Computed values

According to DFT-r2SCAN, monoclinic VSb3N5 in Cm, #8 has a mean distance between the antimony site and the 6 closest atoms of 2.570 Å.
At the DFT-PBEsol level, monoclinic In2NbSbO8 in P2, #3 shows a mean distance between the antimony site and the 6 closest atoms of 2.009 Å.